formula  symmetry  system  theory  result
barium silver sulfide (Ba6AgS5)  P-3m1  (01-13) facet  PBEsol  surface energy γ 0.41 J/m²
ZnSiN2  Pmc21  -  derived from a search for surface states (r²SCAN)  semi-local surface gap normalised to the bulk value, Eg,surf/Eg,bulk 78 %
CoRb2Te3O12  P4332  neutral O vacancy  r²SCAN+U  vacancy-induced change in total magnetic moment 2 μB
Co-Ni-Pt compound Co2NiPt  P4/mmm  -  r²SCAN  net magnetization 1.25 μB/atom